C-type Sc2O3, complex of a vacant Sc site and a Zr-on-Sc substitution; DFT-r2SCAN (remark: at or just beyond a band edge in HSE06); transition level above valence band (-2/-4) 4.95 eV
C6H4CuN5(011) surface (space group P-1), terminated by half a layer of H, with H beneath; r2SCAN+rVV10; computed gap at face 1.90 eV
SnTiCa2Si2O10 (space group P-1), Al-on-Si substitution; r2SCAN with HSE06 band edges; unpaired electrons (charge +2) 1; unpaired electrons (charge +1) 0.00; unpaired electrons (charge 0) 1; unpaired electrons (charge -1) 0.00
Mo2CoB2 (space group Immm), (001) surface, ending in half a plane of CoB2 over Mo; DFT-r2SCAN; outer atoms move out from slab middle (B) -0.26 Å; outer atoms move out from slab middle (Co) -0.04 Å
ordered Hg0.25Cd0.75Se (space group Pmn21), Li-on-Cd substitution, on the 2a site, fractional coordinates 0, 0.83, 0.5; r2SCAN+rVV10 with HSE06 band edges; transition level above valence band (0/-1) 0.05 eV; transition level below conduction band (0/-1) 1.09 eV
Sn0.125Zr0.875O2 (space group P21/c), randomly substituted solid solution; DFT-r2SCAN; mean nearest neighbour distances (Zr–O) 2.17 Å; mean nearest neighbour distances (Sn–O) 2.17 Å
wurtzite ZnO (space group P63mc), complex of a H interstitial defect and a N-on-O substitution; DFT-HSE06 (remark: N_O–H_i(+4) may not be converged); net spin moment (charge +4) 0 μB
IrWTe4 (space group Cm); r2SCAN+rVV10; energy above hull 90 meV/atom; cohesive energy 4.47 eV/atom; density 9.26 g/cm³; formation energy with spin-orbit coupling -0.114 eV/atom
MgBeSi2P4 (space group I-4), Al on Mg's site; r2SCAN with HSE06 band edges; transition level above valence band (+1/0) 1.93 eV; transition level below conduction band (+1/0) 0.05 eV
Rb2Cu2TiS4 (space group P42/mcm), Er on Cu's site; r2SCAN with HSE06 band edges (remark: further charges may be stable; 4f levels left out); transition level above valence band (+2/0) 1.49 eV; transition level below conduction band (+2/0) 1.15 eV
KCdZn2B2O6F(0001) surface (space group P-31c), terminated by half a layer of KF, with Zn beneath; DFT-r2SCAN; outer atoms move out from slab middle (F) 0.06 Å; outer atoms move out from slab middle (K) -0.14 Å
RhLaF6(01-12) surface (space group R-3), F-terminated, with 2 F beneath, from the bulk band edges; DFT-HSE06; electron affinity 3.22 eV
Nb2Se9 (space group P-1), O-on-Se substitution, 2i position, fractional coordinates 0.46, 0.3, 0.64; r2SCAN+rVV10 with HSE06 band edges; unpaired electrons (charge +1) 1; unpaired electrons (charge 0) 0.00; unpaired electrons (charge -1) 1; unpaired electrons (charge -2) 0.00
BGO (Bi4Ge3O12), (100) slab, terminated by half a layer of Ge, with 2 O beneath, from the bulk band edges; DFT-r2SCAN; electron affinity 2.37 eV
BeZnTe2 (space group Pmn21), vacant Zn site, at the chemical potential limit most favorable to the defect; r2SCAN+rVV10 with HSE06 band edges (remark: further charges may be stable); formation energy with Fermi level in mid gap -0.21 eV
Sc2SeS2 (space group Immm), Er-on-Sc substitution, at the chemical potential limit most favorable to the defect; r2SCAN with HSE06 band edges; formation energy with Fermi level at valence band top (charge +2) 0.82 eV; formation energy with Fermi level at valence band top (charge 0) 0.14 eV
CoSnB2O6(0001) surface (space group R-3), terminated by half a layer of Co, with BO3 beneath; r2SCAN+U; outer atoms move out from slab middle (Co) -0.64 Å
C2H8Br3CuNO(011) surface (space group P-1), Cu-terminated, with OH beneath, from the bulk band edges; r2SCAN+rVV10; electron affinity 5.60 eV
diamond cubic Si (space group Fd-3m), P on Si's site next to interstitial Si; DFT-r2SCAN (remark: the host may rearrange around P_Si–Si_i(+3); P_Si–Si_i(+1) has rearranged away from the named sites; at or just beyond a band edge in HSE06); transition level above valence band (+3/+1) -0.29 eV
Zn3Sc3O(111) surface (space group Fd-3m), terminated by 3 Sc, with ZnO3 beneath; DFT-r2SCAN; work function 3.19 eV
Nb2Sr4O9 (space group P63/m), Sr self-interstitial; r2SCAN with HSE06 band edges (remark: further charges may be stable); transition level above valence band (+2/+1) 3.34 eV; transition level below conduction band (+2/+1) 2.08 eV
HfO2 (space group Pca21), Zr migration by the interstitial mechanism, polar orthorhombic, charge +4; DFT-r2SCAN (remark: r2SCAN's barrier changed by +0.48 eV from the smaller supercell to the larger, so it may not be converged in the cell's size); migration barrier (along [0 0 1]) 2.69 eV; upper bound on the migration barrier (within the (0 1 0) plane) 3.06 eV; upper bound on the migration barrier (in all three dimensions) 3.15 eV
ordered NiGe0.75Si0.25(100) surface (space group P21/m), terminated by half a layer of Ni, with Ni beneath; DFT-r2SCAN; tensile surface stress averaged over directions 2.3 N/m
W3P (space group I-42m), (100) surface, ending in W over P, 2 W and 2 W; DFT-r2SCAN; surface energy 2.51 J/m2